formula  system  theory  remark  result
amorphous SiO2 surface with an OH density of 4.1 nm⁻²  etch step (*O)2SiF2 + HCl(g) → (*O)SiClF2 + *OH (HCl breaking the Si-O back bond), at a site where one Si atom starts bonded to F at 1.58, F at 1.58, O at 1.59, O at 1.61 Å, 1.45 nm² cell  HSE06-D3(BJ)//r2SCAN+rVV10  not checked against measurements; one patch of a glass that a learned potential made; one site of one small amorphous model; the reference surface relaxed to a lower form; the surface is metastable, as it has a lower form  E_ads of the reactant prior to reaction (more negative = stronger binding) -0.36 eV; product energy with respect to the separated reactants 0.22 eV; reaction energy from the separated reactants to the product, at the best site found -0.04 eV
H-terminated Si0.5Ge0.5(100)-(2×1) with one H per dimer atom  etch step (*Ge)2Si(OH)2 + H2O(g) → (*Ge)Si(OH)3 + *GeH (H2O breaking the Si-Ge back bond; once the site has reacted with 1 H2O), at the Si that starts bonded to O at 1.64, O at 1.65, Ge at 2.38 and Ge at 2.39 Å, whose 2.38 Å bond breaks, 1.22 nm² cell  rev-vdW-DF2//r2SCAN+rVV10  not checked against measurements; one random arrangement of the alloy  E_ads = E(surface + reactant) − E(surface) − E(reactant) -0.48 eV; energy of reaction (infinitely separated reactants to product) -0.63 eV
H-covered Si(001)-(2×1) with rebonded SB step edges, apart from the reacting sites  reaction SiHCl3(g) → SiHCl2* + Cl* (dissociative adsorption) at the two atoms of the upper terrace's last dimer (bare Si and bare Si), 4.73 nm² cell  RPBE//r2SCAN+rVV10  not checked against measurements; a bare dimer is flat rather than buckled in some state  adsorption energy before reaction, E(adsorbed) − E(separated) 0.26 eV; E_rxn (product vs. separated reactants) -1.68 eV
hydroxylated monoclinic HfO2(-111), with 2.3 terminal OH and 2.3 bridging OH per nm²  reaction O-H* + HfCp(NMe2)3 → O-Hf(C5H5)(NMe2)2* + HNMe2 (first ligand exchange), 1.31 nm² cell  HSE06-D3(BJ)//r2SCAN+rVV10  not checked against measurements  adsorption energy before reaction, E(adsorbed) − E(separated) -1.50 eV; energy of the separated products relative to the separated reactants, at the best site found -3.31 eV
otherwise hydrogen-covered germanium (110) surface  reaction Sb(CH3)3(g) → Sb(CH3)2* + CH3* (dissociative adsorption) at two bonded surface atoms (bare Ge and bare Ge), 1.36 nm² cell  rev-vdW-DF2//r2SCAN+rVV10  not checked against measurements  adsorption energy before reaction, E(adsorbed) − E(separated) -0.96 eV; E_rxn (product vs. separated reactants) -1.76 eV